First-principles data

crystal, functional, remark, reaction threshold energy from thermochemistry at 0 K [eV]
gas-phase dissociative electron attachment e⁻ + PH2(OEt) → PH(OEt) + H⁻, B2GP-PLYP-D3(BJ)//ωB97X-D3(BJ), not checked against measurements, 2.70
the gas-phase ion-pair formation e⁻ + AlH2(NHtBu) → AlH(NHtBu)⁺ + H⁻ + e⁻, B2GP-PLYP-D3(BJ)//ωB97X-D3(BJ), not checked against measurements, 9.24
gas-phase dissociative electron attachment e⁻ + TiEtCl2 → TiEtCl + Cl⁻, ωB97M-V//ωB97X-D3(BJ), not checked against measurements, 1.19
gas-phase dissociative ionization e⁻ + GaMe2(NiPr2) → GaMe(NiPr2) + CH3⁺ + 2 e⁻, B2GP-PLYP-D3(BJ)//ωB97X-D3(BJ), not checked against measurements, 12.99